DFT results

compound	space group	case	theory	remark	result
SnMg3STe3	#8	-	PET-MAD-S 1.6 (machine-learned potential)	-	enthalpy of formation -0.9 eV atom⁻¹
chalcopyrite MgGeP2	-	Be_Mg, sublattice concentration 1/10	r2SCAN+D3(BJ)	-	substitution energy E_sub 0.8 eV
Co4LaCa	#216	Va_Ca^0, supercell of 24 atoms	r2SCAN	-	electronic density of states near the Fermi level (within about 0.4 eV) 0.794 states/eV per atom; electron spin polarization in an energy window around E_F -64.29 %; total magnetization of the cell 20.61 Bohr magnetons; highest spin magnetic moment among all atomic sites 1.895 Bohr magnetons
Hg4Au3AgSe2S2	#1	-	r2SCANh	doubtful: it includes the strain energy of another functional's geometry	mixing enthalpy with respect to P-1 AgAu3Hg4S4 and P-1 AgAu3Hg4Se4 1.233 meV atom⁻¹